Relaxed structures from a DFT study of interstitial C near the interface of Al2O3 on 4H-SiC(0001)

They can include metastable forms and reference structures, such as a clean host or a free molecule. Learned potentials proposed many of the starting structures, and made any amorphous part.

A periodic cell (Al50C76H4O81Si75, charge -2), relaxed in r2SCAN:
286
Lattice="11.0974 0 0 -0.4268 11.0892 0 0.2194 0.2714 24.2736" pbc="T T T"
C 8.18 0.769 0.135
C 10.327 3.061 0.221
C 7.319 3.719 0.237
C 4.283 4.425 0.158
C 6.481 6.635 0.223
C 0.429 8.197 0.207
C 5.577 9.609 0.2
C 0.044 0.06 0.307
C 5.178 1.501 0.325
C 2.218 2.325 0.347
C 3.418 7.512 0.334
C 8.66 8.886 0.271
C 2.584 10.47 0.299
C 1.29 5.223 0.365
C 9.456 5.964 0.43
Si 6.483 0.246 0.804
Si 8.61 2.497 0.796
Si 5.605 3.258 0.836
Si 4.734 6.176 0.76
Si 6.88 8.378 0.797
Si 0.462 1.821 0.86
Si 7.728 5.432 0.897
Si 1.69 7.005 0.872
Si 3.916 9.203 0.924
Si 0.871 9.88 0.887
Si 8.992 10.657 0.87
Si 3.49 1.065 0.976
Si 2.64 4.045 0.975
Si 10.704 4.726 1.04
Si 9.909 7.684 0.985
C 6.466 0.292 2.732
C 8.602 2.512 2.731
C 4.731 6.22 2.71
C 6.899 8.43 2.722
C 3.47 1.06 2.826
C 0.492 1.794 2.767
C 5.599 3.267 2.75
C 2.616 4.02 2.833
C 7.73 5.465 2.789
C 1.741 6.961 2.784
C 9.878 7.699 2.845
C 3.887 9.208 2.798
C 0.912 9.918 2.784
C 9.016 10.655 2.768
C 10.717 4.735 2.877
Si 1.756 0.554 3.413
Si 9.87 1.295 3.39
Si 6.89 2.027 3.361
Si 3.909 2.79 3.429
Si 0.91 3.506 3.447
Si 8.996 4.231 3.426
Si 6.015 4.995 3.384
Si 3.042 5.755 3.409
Si 8.157 7.199 3.404
Si 5.179 7.945 3.362
Si 2.183 8.688 3.416
Si 10.297 9.433 3.419
Si 7.31 10.156 3.38
Si 4.341 10.914 3.417
Si 0.056 6.473 3.461
C 1.76 0.562 5.304
C 9.873 1.307 5.292
C 6.882 2.041 5.271
C 3.9 2.787 5.314
C 0.912 3.515 5.328
C 9.008 4.253 5.314
C 6.019 5.006 5.285
C 3.042 5.748 5.306
C 0.056 6.477 5.337
C 8.157 7.217 5.297
C 5.175 7.956 5.274
C 2.187 8.693 5.31
C 10.299 9.443 5.306
C 7.308 10.169 5.281
C 4.325 10.919 5.304
Si 6.46 0.317 5.91
Si 3.468 1.06 5.927
Si 0.483 1.791 5.935
Si 8.582 2.532 5.92
Si 5.611 3.282 5.915
Si 2.619 4.021 5.937
Si 10.721 4.75 5.942
Si 7.728 5.495 5.92
Si 4.748 6.239 5.923
Si 1.764 6.972 5.947
Si 9.865 7.717 5.927
Si 6.878 8.449 5.916
Si 3.898 9.19 5.924
Si 0.91 9.927 5.932
Si 9.014 10.671 5.916
C 6.453 0.324 7.79
C 3.465 1.069 7.808
C 0.488 1.797 7.818
C 8.578 2.542 7.805
C 5.612 3.295 7.801
C 2.618 4.026 7.821
C 10.724 4.757 7.823
C 7.738 5.509 7.799
C 4.749 6.247 7.811
C 1.764 6.973 7.83
C 9.867 7.727 7.799
C 6.876 8.459 7.799
C 3.895 9.201 7.817
C 0.913 9.927 7.813
C 9.014 10.68 7.799
Si 8.15 0.814 8.429
Si 5.18 1.567 8.418
Si 10.29 3.024 8.432
Si 7.315 3.8 8.449
Si 4.327 4.523 8.445
Si 9.443 6.009 8.442
Si 6.46 6.734 8.45
Si 0.475 8.202 8.45
Si 8.582 8.954 8.437
Si 10.729 11.154 8.44
Si 2.197 2.304 8.455
Si 1.335 5.249 8.468
Si 3.47 7.478 8.462
Si 5.607 9.693 8.451
Si 2.613 10.438 8.457
C 8.136 0.818 10.315
C 5.179 1.59 10.281
C 10.28 3.017 10.304
C 4.325 4.527 10.338
C 9.456 6.029 10.308
C 6.464 6.738 10.326
C 0.475 8.196 10.331
C 8.577 8.967 10.31
C 5.607 9.703 10.343
C 10.734 11.146 10.323
C 2.202 2.322 10.367
C 7.324 3.825 10.357
C 1.332 5.243 10.37
C 3.461 7.487 10.357
C 2.61 10.458 10.359
Si 0.478 1.793 10.907
Si 8.565 2.537 10.887
Si 5.62 3.306 10.921
Si 10.691 4.757 10.94
Si 9.001 10.684 10.911
Si 6.426 0.349 10.955
Si 3.493 1.105 10.958
Si 2.627 4.05 10.984
Si 7.78 5.573 11.021
Si 4.766 6.26 10.953
Si 1.747 6.969 10.974
Si 9.855 7.75 10.965
Si 6.876 8.457 10.99
Si 3.905 9.216 10.955
Si 0.908 9.902 10.967
H 0.497 1.752 12.38
H 4.752 6.234 12.44
O 8.456 2.471 12.54
O 10.56 4.671 12.515
O 9.059 10.757 12.54
O 6.232 0.471 12.585
O 3.653 1.208 12.626
O 5.604 3.252 12.58
O 7.968 5.738 12.641
O 1.774 6.947 12.614
O 9.724 7.914 12.613
O 6.901 8.316 12.584
O 3.885 9.353 12.579
O 0.869 9.679 12.6
O 2.783 4.078 12.665
Al 4.278 10.914 13.422
Al 4.034 2.983 13.606
Al 9.337 4.093 13.647
Al 8.076 7.43 13.567
Al 6.897 2.35 13.729
Al 1.881 8.457 13.737
Al 10.131 9.426 13.727
Al 9.592 1.059 13.759
O 10.34 2.635 14.139
Al 2.55 5.417 14.088
O 10.508 11.12 14.384
O 7.725 3.766 14.539
O 2.672 10.184 14.522
O 7.996 1.037 14.59
O 5.185 2.039 14.63
O 8.638 8.918 14.617
O 2.79 7.123 14.723
O 2.041 1.761 14.845
O 3.924 4.394 14.815
O 0.382 8.676 14.789
Al 1.116 11.147 14.88
O 1.198 4.599 15.016
O 9.7 5.25 14.983
O 5.149 10.65 15.043
Al 0.696 2.843 15.101
O 7.591 6.8 15.222
Al 7.903 5.105 15.73
Al 6.72 11.189 15.762
Al 3.849 9.731 15.929
Al -0.017 5.499 16.017
Al 4.811 1.41 16.233
Al 8.085 8.364 16.235
Al 3.237 7.323 16.444
O 4.809 8.293 16.397
Al 4.53 4.44 16.545
O 10.954 2.349 16.639
Al 0.356 8.627 16.628
O 0.609 10.698 16.588
O 2.347 8.898 16.735
O 6.374 4.337 16.756
O 0.736 6.874 16.819
O 6.469 1.373 16.887
O 7.34 10.008 16.889
O 3.498 11.155 16.958
O 9.654 8.525 17.14
O 4.154 2.754 17.177
O 8.95 5.075 17.28
C 3.416 5.724 17.463
Al 0.294 0.953 17.637
Al 6.905 2.908 17.727
O 0.336 4.643 17.655
O 7.233 7.4 17.696
Al 10.081 3.521 17.806
Al 1.982 10.431 17.792
Al 1.595 5.79 18.129
Al 5.471 7.702 18.087
O 8.583 2.598 18.153
O 3.766 7.072 18.272
O 1.93 1.056 18.355
Al 8.597 6.447 18.365
Al 3.366 2.092 18.632
O 0.585 9.08 18.586
O 9.716 11.152 18.565
Al 7.066 10.24 18.671
Al 9.882 9.091 18.942
O 5.511 9.4 18.884
O 10.743 2.489 19.217
O 2.737 9.936 19.287
Al 9.192 1.375 19.416
O 6.234 3.385 19.388
O 9.779 7.246 19.404
O 4.677 1.099 19.503
O 7.399 0.749 19.555
O 2.636 3.316 19.579
O 8.168 9.285 19.604
O 5.625 6.414 19.659
O 1.504 6.574 19.735
Al 4.323 10.399 19.697
O 8.247 5.378 19.765
Al 1.8 8.438 19.822
Al 6.577 5.02 20.006
Al 1.109 2.805 20.143
Al 5.974 1.972 20.468
O 3.32 8.116 20.739
Al 9.448 6.266 20.912
Al 4.439 6.861 20.905
O 10.169 9.63 20.975
O 1.509 1.282 21.1
O 9.644 1.092 21.207
O 0.645 4.178 21.169
Al 1.503 5.802 21.383
Al 8.476 9.126 21.387
O 1.334 9.198 21.519
O 4.497 10.304 21.469
Al 10.766 11.272 21.488
O 3.423 5.48 21.574
O 4.524 2.502 21.663
O 8.238 7.34 21.678
O 7.263 2.281 21.816
O 6.494 5.052 21.839
O 10.989 6.841 21.778
O 5.668 7.836 21.907
O 7.252 10.309 21.991
Al 3.032 1.44 22.083
O 9.26 4.666 22.06
Al 2.994 9.33 22.084
Al 8.295 0.879 22.386
Al -0.034 8.537 22.5
Al 5.724 9.547 22.507
Al 7.699 3.897 22.551
Al 3.97 4.063 22.554
Al 6.848 6.734 22.551
Al 10.86 4.192 22.722
O 2.623 2.816 23.146
O 9.318 9.069 23.132
O 2.75 10.981 23.063
O 1.236 5.246 23.212
O 3.496 8.114 23.217
O -0.145 11.32 23.165
H 5.367 1.772 23.505
H 9.73 6.29 23.616

A periodic cell (Al50C76H4O81Si75, charge -2), relaxed in r2SCAN:
286
Lattice="11.0974 0 0 -0.4268 11.0892 0 0.2194 0.2714 24.2736" pbc="T T T"
C 8.163 0.781 0.117
C 10.309 3.072 0.221
C 7.297 3.734 0.209
C 4.267 4.433 0.181
C 6.473 6.643 0.221
C 0.421 8.201 0.203
C 5.572 9.611 0.183
C 0.034 0.072 0.294
C 5.161 1.507 0.316
C 3.412 7.507 0.306
C 8.657 8.899 0.261
C 2.574 10.473 0.267
C 2.2 2.328 0.368
C 1.277 5.229 0.376
C 9.446 5.969 0.427
Si 6.471 0.252 0.795
Si 8.588 2.507 0.781
Si 5.593 3.261 0.838
Si 4.726 6.181 0.767
Si 6.876 8.387 0.792
Si 0.444 1.829 0.865
Si 7.716 5.436 0.896
Si 1.684 7.01 0.869
Si 3.907 9.203 0.901
Si 0.862 9.888 0.875
Si 8.979 10.669 0.856
Si 3.475 1.064 0.973
Si 2.623 4.047 0.995
Si 10.691 4.73 1.05
Si 9.901 7.691 0.981
C 6.455 0.288 2.723
C 8.585 2.512 2.722
C 5.589 3.261 2.749
C 4.723 6.217 2.71
C 6.891 8.428 2.716
C 3.46 1.051 2.822
C 0.477 1.793 2.769
C 2.604 4.017 2.845
C 7.719 5.461 2.787
C 1.734 6.959 2.78
C 9.868 7.697 2.84
C 3.877 9.2 2.78
C 0.903 9.917 2.772
C 9.005 10.656 2.757
C 10.703 4.732 2.882
Si 1.744 0.55 3.411
Si 9.854 1.294 3.388
Si 6.878 2.019 3.363
Si 3.899 2.782 3.432
Si 8.982 4.225 3.43
Si 6.005 4.988 3.389
Si 3.033 5.751 3.415
Si 8.146 7.195 3.405
Si 5.171 7.94 3.36
Si 2.174 8.684 3.41
Si 10.286 9.432 3.412
Si 7.3 10.153 3.377
Si 4.33 10.905 3.412
Si 0.897 3.502 3.455
Si 0.046 6.47 3.461
C 1.749 0.55 5.299
C 9.858 1.297 5.29
C 6.869 2.025 5.274
C 3.891 2.773 5.315
C 0.902 3.505 5.331
C 8.995 4.24 5.316
C 6.009 4.991 5.289
C 3.034 5.736 5.309
C 0.047 6.467 5.335
C 8.146 7.204 5.299
C 5.165 7.941 5.272
C 2.178 8.681 5.303
C 10.287 9.433 5.299
C 7.297 10.156 5.278
C 4.315 10.902 5.299
Si 6.448 0.299 5.917
Si 3.458 1.044 5.927
Si 0.47 1.778 5.933
Si 8.567 2.518 5.927
Si 5.601 3.266 5.925
Si 2.612 4.008 5.944
Si 10.71 4.737 5.946
Si 7.717 5.48 5.929
Si 4.74 6.223 5.933
Si 1.755 6.959 5.949
Si 9.855 7.705 5.928
Si 6.867 8.436 5.921
Si 3.889 9.173 5.923
Si 0.899 9.913 5.927
Si 9.001 10.659 5.915
C 6.439 0.297 7.799
C 3.457 1.046 7.806
C 0.475 1.778 7.81
C 8.562 2.521 7.812
C 5.602 3.271 7.81
C 2.612 4.005 7.827
C 10.714 4.738 7.823
C 7.727 5.486 7.808
C 4.741 6.221 7.822
C 1.756 6.951 7.829
C 9.858 7.708 7.8
C 6.864 8.437 7.808
C 3.885 9.174 7.813
C 0.903 9.905 7.804
C 9 10.661 7.796
Si 8.135 0.791 8.441
Si 5.171 1.544 8.434
Si 10.277 3.003 8.431
Si 9.433 5.988 8.446
Si 0.469 8.18 8.45
Si 8.572 8.934 8.439
Si 2.606 10.411 8.448
Si 10.718 11.135 8.428
Si 2.185 2.28 8.454
Si 7.299 3.778 8.47
Si 4.322 4.493 8.469
Si 1.327 5.225 8.472
Si 6.452 6.71 8.465
Si 3.462 7.453 8.467
Si 5.588 9.664 8.468
C 8.116 0.785 10.329
C 5.168 1.553 10.294
C 10.266 2.991 10.298
C 9.45 6.006 10.31
C 6.458 6.708 10.345
C 0.478 8.17 10.334
C 8.57 8.943 10.311
C 2.604 10.42 10.336
C 10.723 11.123 10.302
C 2.19 2.285 10.357
C 7.306 3.798 10.38
C 4.321 4.485 10.369
C 1.326 5.21 10.374
C 3.453 7.45 10.359
C 5.577 9.658 10.372
Si 3.48 1.058 10.948
Si 0.464 1.768 10.897
Si 8.552 2.511 10.893
Si 10.683 4.729 10.939
Si 0.904 9.892 10.939
Si 8.998 10.662 10.906
Si 6.398 0.302 10.981
Si 5.606 3.253 10.999
Si 2.617 4.002 10.997
Si 7.778 5.544 11.039
Si 4.756 6.223 10.966
Si 1.746 6.931 10.979
Si 9.857 7.727 10.958
Si 6.871 8.429 11.002
Si 3.866 9.176 10.988
H 0.464 1.728 12.369
O 8.46 2.455 12.544
O 10.556 4.648 12.512
H 4.734 6.213 12.456
O 9.104 10.746 12.532
O 6.196 0.368 12.602
O 3.594 1.107 12.596
O 5.606 3.136 12.644
O 1.827 6.913 12.628
O 9.767 7.907 12.605
O 6.931 8.301 12.595
O 3.724 9.279 12.631
O 0.89 9.715 12.578
O 2.726 4.007 12.671
O 7.997 5.721 12.659
Al 8.144 7.455 13.559
Al 4.281 10.93 13.573
Al 9.587 1.066 13.747
Al 6.892 2.334 13.726
Al 9.322 4.105 13.655
Al 2.058 8.529 13.665
Al 10.216 9.467 13.686
Al 3.686 2.706 13.792
Al 2.581 5.418 13.99
O 10.311 2.646 14.159
O 10.532 11.167 14.387
O 7.969 0.987 14.527
O 2.032 1.833 14.531
O 4.988 1.679 14.632
O 7.718 3.756 14.576
O 8.738 8.949 14.597
O 2.752 10.247 14.621
O 2.902 7.113 14.717
O 3.923 4.376 14.789
O 0.509 8.803 14.751
Al 1.157 11.161 14.819
Al 0.703 2.882 15.047
O 1.229 4.619 14.956
O 9.737 5.252 14.991
O 5.254 10.244 15.044
O 7.658 6.863 15.218
Al 7.935 5.159 15.738
Al 6.708 11.085 15.685
Al 0.068 5.53 15.998
Al 3.914 9.59 16.067
Al 8.176 8.396 16.202
Al 4.783 1.432 16.421
Al 4.57 4.578 16.466
Al 2.807 7.197 16.479
O 11.034 2.388 16.632
O 0.927 6.935 16.588
Al 0.404 8.664 16.576
O 0.713 10.802 16.576
O 3.243 2.336 16.737
O 6.445 4.644 16.741
O 6.543 1.262 16.784
O 4.553 7.982 16.828
O 2.324 8.905 16.804
O 7.389 9.965 16.866
O 9.733 8.52 17.121
O 3.682 10.997 17.145
O 9.049 5.162 17.276
O 3.224 5.648 17.27
C 4.545 3.041 17.533
Al 0.309 0.967 17.607
Al 6.68 2.937 17.595
O 0.378 4.695 17.608
Al 10.03 3.586 17.725
O 7.34 7.453 17.712
Al 2.012 10.463 17.858
O 8.475 2.682 18.008
Al 5.668 7.765 18.183
Al 8.704 6.511 18.345
Al 1.899 5.145 18.394
O 9.668 11.24 18.513
O 1.842 1.017 18.556
Al 3.254 2.179 18.582
O 0.59 9.109 18.587
Al 7.115 10.321 18.63
Al 9.906 9.14 18.932
O 5.582 9.439 18.917
O 10.584 2.631 19.218
Al 9.097 1.495 19.319
O 2.277 3.575 19.252
O 2.748 9.871 19.331
O 6.303 3.459 19.422
O 9.845 7.307 19.423
O 7.365 0.805 19.522
O 5.399 6.45 19.503
O 8.201 9.342 19.586
O 4.531 1.113 19.679
O 8.196 5.535 19.747
O 1.649 6.426 19.662
Al 4.325 10.436 19.666
Al 1.765 8.394 19.813
Al 6.538 5.113 19.909
Al 0.949 2.848 20.131
Al 5.897 2.062 20.436
O 3.311 8.029 20.675
Al 9.445 6.319 20.904
Al 4.443 6.842 21.019
O 10.196 9.716 20.971
O 1.468 1.414 21.112
O 9.595 1.172 21.177
O 0.622 4.203 21.201
Al 1.5 5.819 21.402
Al 8.504 9.195 21.372
O 4.5 10.23 21.445
Al 11.135 0.288 21.481
O 1.351 9.124 21.505
O 4.446 2.612 21.638
O 3.412 5.456 21.6
O 11.017 6.863 21.745
O 8.268 7.409 21.688
O 7.185 2.316 21.819
O 6.464 5.152 21.768
O 5.704 7.838 21.872
O 9.223 4.712 22.038
Al 3.014 9.299 22.029
O 7.252 10.344 21.971
Al 3.021 1.459 22.071
Al 8.249 0.932 22.355
Al 7.641 3.944 22.503
Al -0.025 8.567 22.504
Al 5.743 9.559 22.488
Al 3.933 4.074 22.617
Al 6.892 6.771 22.557
Al 10.817 4.229 22.738
O 2.753 10.979 23.022
O 0.316 0.265 23.148
O 9.335 9.12 23.124
O 2.611 2.812 23.176
O 1.218 5.263 23.224
O 3.5 8.059 23.169
H 5.356 1.777 23.496
H 9.72 6.295 23.613

A periodic cell (Al50C76H4O81Si75, charge -2), relaxed in r2SCAN:
286
Lattice="11.0974 0 0 -0.4268 11.0892 0 0.2194 0.2714 24.2736" pbc="T T T"
C 8.189 0.782 0.135
C 7.335 3.736 0.222
C 4.306 4.453 0.189
C 6.487 6.663 0.211
C 0.435 8.191 0.212
C 5.582 9.633 0.203
C 0.043 0.125 0.289
C 5.193 1.532 0.34
C 10.34 3.088 0.259
C 3.435 7.555 0.336
C 8.681 8.921 0.267
C 2.623 10.509 0.315
C 2.241 2.352 0.375
C 1.302 5.245 0.386
C 9.466 5.983 0.429
Si 6.497 0.268 0.805
Si 8.622 2.512 0.798
Si 4.749 6.21 0.767
Si 6.894 8.412 0.782
Si 0.88 9.913 0.82
Si 0.48 1.853 0.89
Si 5.629 3.283 0.852
Si 7.737 5.453 0.886
Si 1.704 7.027 0.873
Si 3.93 9.238 0.947
Si 9.009 10.689 0.881
Si 3.509 1.095 1.007
Si 2.656 4.071 0.994
Si 9.92 7.704 0.985
Si 10.714 4.751 1.059
C 6.479 0.317 2.736
C 8.613 2.535 2.735
C 4.745 6.25 2.713
C 6.914 8.455 2.715
C 0.92 9.955 2.746
C 3.488 1.092 2.848
C 0.51 1.831 2.788
C 5.617 3.292 2.761
C 2.631 4.051 2.848
C 7.742 5.489 2.782
C 1.761 6.991 2.783
C 9.889 7.725 2.843
C 3.904 9.239 2.814
C 9.028 10.683 2.775
C 10.729 4.765 2.891
Si 1.769 0.582 3.412
Si 9.885 1.323 3.395
Si 6.905 2.049 3.368
Si 3.925 2.821 3.441
Si 9.007 4.255 3.428
Si 6.03 5.022 3.386
Si 3.057 5.786 3.415
Si 8.168 7.224 3.4
Si 5.195 7.974 3.364
Si 2.192 8.723 3.404
Si 10.313 9.462 3.408
Si 7.323 10.181 3.38
Si 4.357 10.943 3.427
Si 0.925 3.538 3.462
Si 0.07 6.502 3.46
C 1.773 0.587 5.303
C 9.886 1.332 5.297
C 6.897 2.063 5.278
C 3.916 2.815 5.324
C 0.927 3.543 5.339
C 9.02 4.276 5.317
C 6.034 5.029 5.287
C 3.057 5.775 5.31
C 0.07 6.503 5.335
C 8.169 7.238 5.293
C 5.19 7.979 5.273
C 2.197 8.721 5.301
C 10.315 9.467 5.298
C 7.321 10.191 5.28
C 4.34 10.945 5.31
Si 6.475 0.339 5.912
Si 3.482 1.085 5.927
Si 0.497 1.816 5.936
Si 8.596 2.555 5.924
Si 5.628 3.306 5.921
Si 2.635 4.048 5.943
Si 10.734 4.775 5.945
Si 7.743 5.518 5.923
Si 4.764 6.262 5.923
Si 1.776 6.999 5.943
Si 9.877 7.741 5.92
Si 6.892 8.471 5.913
Si 3.911 9.214 5.917
Si 0.922 9.953 5.926
Si 9.028 10.693 5.912
C 6.467 0.343 7.791
C 3.481 1.092 7.807
C 0.502 1.82 7.819
C 8.594 2.561 7.81
C 5.63 3.315 7.807
C 2.634 4.048 7.827
C 10.736 4.778 7.825
C 7.753 5.528 7.804
C 4.764 6.265 7.808
C 1.774 6.995 7.824
C 9.877 7.747 7.791
C 6.889 8.477 7.795
C 3.908 9.221 7.808
C 0.926 9.953 7.803
C 9.027 10.699 7.794
Si 8.163 0.831 8.428
Si 5.196 1.585 8.42
Si 10.305 3.046 8.437
Si 4.345 4.542 8.447
Si 9.458 6.03 8.444
Si 6.473 6.753 8.448
Si 3.483 7.496 8.447
Si 0.482 8.231 8.434
Si 8.593 8.972 8.431
Si 5.62 9.709 8.444
Si 2.627 10.459 8.446
Si 10.741 11.178 8.432
Si 2.211 2.324 8.456
Si 7.334 3.818 8.456
Si 1.347 5.269 8.467
C 8.146 0.827 10.313
C 5.196 1.603 10.284
C 10.294 3.035 10.312
C 4.346 4.54 10.342
C 9.472 6.047 10.314
C 6.475 6.752 10.323
C 3.473 7.5 10.333
C 0.478 8.233 10.306
C 8.585 8.979 10.303
C 5.617 9.713 10.336
C 2.628 10.477 10.341
C 10.742 11.17 10.312
C 2.218 2.338 10.369
C 7.346 3.837 10.369
C 1.344 5.26 10.373
Si 0.492 1.81 10.907
Si 8.584 2.539 10.895
Si 5.643 3.316 10.922
Si 4.774 6.279 10.947
Si 1.747 7.006 10.933
Si 3.913 9.224 10.931
Si 0.923 9.937 10.948
Si 9.012 10.692 10.896
Si 6.435 0.352 10.958
Si 3.51 1.115 10.955
Si 2.646 4.065 10.978
Si 10.702 4.774 10.953
Si 7.792 5.59 11.024
Si 9.869 7.771 10.958
Si 6.886 8.47 10.989
H 0.514 1.757 12.38
H 4.752 6.26 12.434
O 8.484 2.423 12.548
O 10.565 4.678 12.532
O 1.724 7.035 12.549
O 9.059 10.742 12.53
O 6.236 0.448 12.59
O 3.673 1.208 12.627
O 5.643 3.237 12.585
O 7.962 5.765 12.64
O 9.734 7.931 12.606
O 6.909 8.33 12.584
O 3.883 9.331 12.557
O 0.907 9.765 12.58
O 2.827 4.064 12.665
Al 4.28 10.875 13.44
Al 4.092 2.934 13.579
Al 8.069 7.414 13.563
Al 6.922 2.319 13.734
Al 9.407 4.058 13.7
Al 1.932 8.465 13.666
Al 10.077 9.441 13.708
Al 9.57 1.046 13.752
Al 2.609 5.302 14.103
O 10.367 2.591 14.154
O 10.433 11.101 14.427
O 7.769 3.742 14.531
O 2.727 10.115 14.513
O 7.987 1.012 14.606
O 5.202 1.976 14.627
O 2.808 7.025 14.631
O 8.627 8.879 14.628
O 0.428 8.816 14.731
O 3.989 4.333 14.823
Al 1.067 10.951 14.848
O 2.025 1.577 14.887
O 1.281 4.45 15.013
Al 0.727 2.706 15.121
O 9.777 5.161 15.079
O 5.157 10.576 15.067
O 7.637 6.739 15.228
Al 7.955 5.051 15.751
Al 6.719 11.144 15.774
Al 3.86 9.618 15.943
Al 0.14 5.428 16.016
Al 4.789 1.339 16.223
Al 8.075 8.296 16.245
Al 2.877 7.178 16.404
O 4.703 8.129 16.424
Al 4.59 4.407 16.538
O 0.896 6.891 16.509
Al 0.311 8.573 16.569
O 0.582 10.587 16.607
O 10.983 2.265 16.675
O 6.388 4.26 16.74
O 2.326 8.872 16.686
O 6.441 1.321 16.896
O 7.336 9.945 16.886
O 3.507 11.078 16.996
O 9.647 8.414 17.142
O 4.105 2.71 17.155
O 8.89 4.959 17.353
C 3.41 5.666 17.477
Al 0.284 0.824 17.602
O 0.351 4.588 17.617
Al 6.93 2.848 17.722
O 7.168 7.32 17.701
Al 10.067 3.457 17.801
Al 1.97 10.3 17.802
Al 5.368 7.625 18.047
O 8.589 2.473 18.13
O 3.516 7.097 18.33
O 1.905 0.9 18.409
Al 1.898 4.934 18.435
Al 8.533 6.368 18.382
O 0.636 8.845 18.537
O 9.725 11.066 18.547
Al 3.301 1.986 18.566
Al 7.059 10.15 18.666
O 5.493 9.327 18.855
Al 9.928 8.945 18.991
O 2.807 9.65 19.218
O 10.68 2.484 19.277
O 2.362 3.348 19.252
Al 2.071 7.911 19.286
Al 9.215 1.268 19.427
O 6.209 3.349 19.362
O 9.765 7.124 19.389
O 7.348 0.676 19.55
O 4.6 1.075 19.516
O 5.427 6.372 19.644
O 8.165 9.205 19.59
Al 4.303 10.368 19.614
O 1.526 6.16 19.658
O 8.12 5.389 19.816
Al 6.456 5.006 20.005
Al 1.018 2.718 20.224
Al 6.011 1.921 20.436
Al 9.427 6.238 20.923
O 2.836 7.857 20.949
O 10.183 9.454 20.91
Al 4.311 6.859 20.98
O 1.63 1.281 21.104
O 9.695 0.876 21.158
O 0.714 4.097 21.255
Al 1.522 5.811 21.425
Al 8.463 9.119 21.377
O 4.395 10.134 21.367
O 4.543 2.527 21.622
O 3.438 5.4 21.608
Al -0.125 11.058 21.563
O -0.057 6.853 21.726
O 8.244 7.331 21.727
O 7.322 2.243 21.78
O 6.45 5.016 21.849
O 5.607 7.779 21.86
O 1.156 9.725 21.938
O 9.29 4.656 22.046
O 7.188 10.256 21.99
Al 3.103 1.465 22.132
Al 2.85 9.371 22.068
Al 8.367 0.811 22.376
Al 7.714 3.873 22.524
Al 6.818 6.715 22.54
Al -0.053 8.503 22.502
Al 5.622 9.501 22.515
Al 4.047 4.055 22.61
Al 10.88 4.169 22.762
O 9.354 9.158 23.12
O 2.954 11.078 23.112
O 11.186 0.614 23.166
O 2.685 2.842 23.18
O 1.227 5.281 23.238
O 3.603 8.301 23.24
H 5.387 1.793 23.521
H 9.746 6.295 23.616
